transition-state theory on r2SCAN+rVV10 predicts that the etch step (*Ge)(*Si)(*SiH)GeH + HF(g) → (*Ge)(*Si)GeHF + *SiH2 (HF breaking the Ge-Si dimer bond) on (100) surface of Si0.5Ge0.5 in the 2×1 reconstruction with one H at each end of every dimer (Ge with H at 1.54 Å, Si at 2.40 and 2.46 Å and Ge at 2.44 Å in the initial state, 2.46 Å bond ruptured, 1.22 nm² per cell) (remark: this method missed its lab check on barriers; one random arrangement of the alloy) has a log₁₀[r(1 Torr, 25 °C)/s⁻¹] for reaction from the gas phase (r per free site) of -18.4, a log₁₀[r(1 Torr, 250 °C)/s⁻¹] for reaction from the gas phase (r per free site) of -9.0, a log₁₀[r(1 Torr, 600 °C)/s⁻¹] for reaction from the gas phase (r per free site) of -3.9, a log₁₀ of the surface reaction rate constant k (s⁻¹) from the adsorbed state at 25 °C of -12.8 and a log₁₀ of the surface reaction rate constant k (s⁻¹) from the adsorbed state at 250 °C of -2.0.